Crystal, Space group, Case, Theory, Remark, Result
orthorhombic Ga2CuSc, Cmcm, "(001)-oriented surface, 9.5 Å thick", HSE06, -, density of states N(E) averaged over approximately EF ± 0.2 eV 0.359 states/eV per atom
orthorhombic Hf3SiC, Cmcm, "(110)-oriented surface, 6.5 Å thick", HSE06, -, density of states N(E) averaged over approximately EF ± 0.2 eV 0.325 states/eV per atom
hexagonal Mo2CSi, P-6m2, "(11-20)-oriented surface, 4.4 Å thick", r2SCAN, -, density of states N(E) averaged over approximately EF ± 0.2 eV 0.669 states/eV per atom
HfTa2N, P4/nmm, "(100) surface, 9.8 Å film", SOGGA, -, density of states N(E) averaged over approximately EF ± 0.2 eV 0.739 states/eV per atom
ScTiGe4, Amm2, "(010) surface, 7.5 Å film", PBEsol, -, density of states N(E) averaged over approximately EF ± 0.2 eV 0.697 states/eV per atom
orthorhombic PdPtMo, Imm2, -, HISS, -, density of states N(E) averaged over approximately EF ± 0.2 eV 0.455 states/eV per atom; ⟨vF⟩ 6.329 10⁵ m/s
orthorhombic TiTe, Pnma, "(010)-oriented surface, 11.0 Å thick", r2SCAN, -, density of states N(E) averaged over approximately EF ± 0.2 eV 0.625 states/eV per atom
rhombohedral ZnAuMgBa, R3m, -, r²SCAN+SOC, -, density of states N(E) averaged over approximately EF ± 0.2 eV 0.509 states/eV per atom; ⟨vF⟩ 5.789 10⁵ m/s
HgSnBi2, R-3m, "(11-20) surface, 8.8 Å film", r2SCAN, -, density of states N(E) averaged over approximately EF ± 0.2 eV 0.591 states/eV per atom
orthorhombic Al2MgBaSi, Imm2, "(010)-oriented surface, 9.2 Å thick", r2SCAN, doubtful, density of states N(E) averaged over approximately EF ± 0.2 eV 0.569 states/eV per atom
monoclinic Zr8N2O3, C2/m, "(110)-oriented surface, 16.4 Å thick", HSE03, -, density of states N(E) averaged over approximately EF ± 0.2 eV 0.453 states/eV per atom
ordered Hf0.5Ti0.5Ni, -, "thin (11-20)-oriented layer, film thickness ~8 Å, plane indexed on the ordered lattice, Pt replacing the outermost Ni atoms", HSE06, -, density of states N(E) averaged over approximately EF ± 0.2 eV 0.478 states/eV per atom
Zn2TiMg, -, "thin (110)-oriented layer, approximately 9 Å thick", SCAN+rVV10, -, density of states N(E) averaged over approximately EF ± 0.2 eV 0.704 states/eV per atom
IrAuSn4, P4/mmm, "(101) surface, 11.3 Å film", PBEsol, -, density of states N(E) averaged over approximately EF ± 0.2 eV 0.417 states/eV per atom
Sc2Pd2Ga, Immm, "(001) surface, 11.5 Å film", PBEsol, -, density of states N(E) averaged over approximately EF ± 0.2 eV 0.668 states/eV per atom
USiS, P4/nmm, "(100) surface, 5.6 Å film", r2SCAN, -, density of states N(E) averaged over approximately EF ± 0.2 eV 0.832 states/eV per atom; spin polarization P close to the Fermi level 28.76 %; maximum atom-resolved spin moment 2.382 μB
monoclinic IrK2Br6, C2/m, "(001)-oriented surface, 17.8 Å thick", TM, -, density of states N(E) averaged over approximately EF ± 0.2 eV 0.677 states/eV per atom; spin polarization P close to the Fermi level -74.97 %; maximum atom-resolved spin moment 0.587 μB
tetragonal Ni5Co4Fe4, I4/m, "(100)-oriented surface, 13.4 Å thick", PBEsol, -, density of states N(E) averaged over approximately EF ± 0.2 eV 0.995 states/eV per atom; spin polarization P close to the Fermi level -67.91 %; maximum atom-resolved spin moment 3.080 μB
ordered PdIn0.5Al0.5, -, "thin (110)-oriented layer, around 9 angstroms thick, outermost aluminum swapped out for hafnium", rMS-RPBEl, -, density of states N(E) averaged over approximately EF ± 0.2 eV 0.563 states/eV per atom
D019 AlNi3, -, "(0001)-oriented surface, 8.1 Å thick", mTASK, -, density of states N(E) averaged over approximately EF ± 0.2 eV 0.738 states/eV per atom; spin polarization P close to the Fermi level -60.58 %; maximum atom-resolved spin moment 0.566 μB
trigonal CoLa2Ba, P-3m1, "(11-20)-oriented surface, 6.1 Å thick", PBEsol, doubtful: this method may have relaxed the cell to another structure than the given one, density of states N(E) averaged over approximately EF ± 0.2 eV 1.344 states/eV per atom
hexagonal VCaB4, P6/mmm, -, r2SCAN, -, density of states N(E) averaged over approximately EF ± 0.2 eV 0.378 states/eV per atom
Ti4WMn5, P4/mmm, "(110) surface, 8.3 Å film", PBEsol, -, density of states N(E) averaged over approximately EF ± 0.2 eV 1.085 states/eV per atom; spin polarization P close to the Fermi level -27.05 %; maximum atom-resolved spin moment 1.985 μB
Y5CuGa4, P4/mmm, "(110) surface, 7.4 Å film", HSE06, -, density of states N(E) averaged over approximately EF ± 0.2 eV 0.697 states/eV per atom
Sn2AgRh2, -, "thin (100)-oriented layer, thickness: approx. 11 Å, indexing: ordered cell", PBEsol, -, density of states N(E) averaged over approximately EF ± 0.2 eV 0.562 states/eV per atom
hexagonal Ag6LaBa2, P6/mmm, "(10-10)-oriented surface, 21.6 Å thick", HSE06, doubtful, density of states N(E) averaged over approximately EF ± 0.2 eV 0.492 states/eV per atom
Mg8Rh2Au, C2/m, "(001) surface, 12.4 Å film", r2SCAN, doubtful, density of states N(E) averaged over approximately EF ± 0.2 eV 0.339 states/eV per atom
Y2Au, Pnma, "(010) surface, 14.7 Å film", r²SCAN+D3(BJ), -, density of states N(E) averaged over approximately EF ± 0.2 eV 0.989 states/eV per atom
monoclinic RuTiZr2N4, P2_1/m, "(010)-oriented surface, 8.0 Å thick", r2SCAN, -, density of states N(E) averaged over approximately EF ± 0.2 eV 0.336 states/eV per atom
hexagonal FeCN2, P6_3/mmc, "(11-20)-oriented surface, 6.1 Å thick", PBEsol, not the ground state, density of states N(E) averaged over approximately EF ± 0.2 eV 0.470 states/eV per atom; spin polarization P close to the Fermi level -28.66 %; maximum atom-resolved spin moment 2.533 μB
orthorhombic Hf3P, Cmcm, "(010)-oriented surface, 5.1 Å thick", r²SCAN+SOC, -, density of states N(E) averaged over approximately EF ± 0.2 eV 1.130 states/eV per atom
hexagonal close-packed Sn, -, "(11-20)-oriented surface, 8.4 Å thick", PBEsol, doubtful, density of states N(E) averaged over approximately EF ± 0.2 eV 0.458 states/eV per atom